| Crystal | Symmetry | System | Method | Remark | Result |
|---|---|---|---|---|---|
| C6H6LiNO4 | P21/c | - | r2SCAN+rVV10 | - | frequency of the highest phonon mode 3481 cm⁻¹; highest zone-centre LO frequency 3481 cm⁻¹; mean vibrational frequency 1024 cm⁻¹; equivalent Debye temperature for the first phonon frequency moment 1964 K; widest phononic band gap 1424 cm⁻¹; zero-point energy 190.4 meV/atom |
| CaS2O3·6H2O | P-1 | electrons | HSE06 + spin-orbit coupling | - | S at carrier concentration 1e+18 cm⁻³ and T = 600 K -563 μV K⁻¹; S at carrier concentration 1e+19 cm⁻³ and T = 600 K -367 μV K⁻¹; S at carrier concentration 1e+20 cm⁻³ and T = 600 K -186 μV K⁻¹; S at carrier concentration 1e+21 cm⁻³ and T = 600 K -64 μV K⁻¹ |
| Ag2MnP2S6 | C2/c | - | r2SCAN+rVV10 | without LO-TO splitting | highest phonon wavenumber at q = 0 (without LO–TO splitting) 554 cm⁻¹ |
| KZn4SbO7 | P6_3mc | - | r2SCAN | - | rms atomic displacement of potassium per Cartesian direction at 0 K 0.063 Å; rms atomic displacement of zinc per Cartesian direction at 0 K 0.042 Å; rms atomic displacement of antimony per Cartesian direction at 0 K 0.029 Å; rms atomic displacement of oxygen per Cartesian direction at 0 K 0.058 Å |
| Ga2Ge2O7 | C2/m | electrons | r2SCAN + spin-orbit coupling | - | S at carrier concentration 1e+18 cm⁻³ and T = 300 K -332 μV K⁻¹; S at carrier concentration 1e+19 cm⁻³ and T = 300 K -151 μV K⁻¹; S at carrier concentration 1e+20 cm⁻³ and T = 300 K -41 μV K⁻¹ |
| Zr3Pd4As4 | Pm | holes | r2SCAN + spin-orbit coupling | The undoped crystal's own electrons and holes change the coefficient by 10 μV/K or more up to 10²⁰ per cm³ at 300 K, up to 10²¹ at 600 K and up to 10²¹ at 900 K, and the second set's often at heavier doping and lower temperature too. Those values, of which some even have their sign reversed, hang on the overlap, and on giving electrons and holes the same relaxation time. r2SCAN can close a real gap. HSE06 gives these bands no gap | peak τ-scaled power factor σS²/τ at 300 K 2.2 ×10¹⁰ W/(m K² s); peak τ-scaled power factor σS²/τ at 600 K 3.7 ×10¹⁰ W/(m K² s); peak τ-scaled power factor σS²/τ at 900 K 4.2 ×10¹⁰ W/(m K² s) |
| PdGeS3 | C2/m | - | r2SCAN+rVV10 | - | average frequency weighted by the Pd partial VDOS 152 cm⁻¹; average frequency weighted by the Ge partial VDOS 206 cm⁻¹; average frequency weighted by the S partial VDOS 274 cm⁻¹ |
| LaMo3(BO3)4 | R32 | - | r2SCAN+U and HSE06 | - | longitudinal piezoelectric e constant maximised over direction 0.48 C m⁻²; highest longitudinal piezoelectric charge constant d 11.7 pC/N; max. shear d coefficient 32.5 pC/N; hydrostatic charge coefficient dh (absolute value) 0.0 pC/N; highest longitudinal piezoelectric coefficient g 103 mV m/N; square of the maximum thickness-mode electromechanical coupling factor 0.8 % |